{"compound": "Bi₂Ga₄S₉", "space_group": "P2₁/m, #11", "method": "r²SCAN+rVV10", "crystal density [g/cc]": 5.20, "formation energy with respect to competing phases [meV/atom]": 73, "E_coh per atom [eV/atom]": 3.62}
{"compound": "Be₂CuGaS₄", "space_group": "I4̄, #82", "method": "r²SCAN", "crystal density [g/cc]": 3.55, "formation energy with respect to competing phases [meV/atom]": 16, "E_coh per atom [eV/atom]": 4.22}
{"compound": "UC5O6N2H2", "space_group": "C2/c", "method": "HSE", "calculated bandgap energy [eV]": 3.61}
{"compound": "CuO₂Rb₃", "space_group": "P2₁/c, #14", "method": "r²SCAN", "crystal density [g/cc]": 4.12, "formation energy with respect to competing phases [meV/atom]": -77, "E_coh per atom [eV/atom]": 3.11}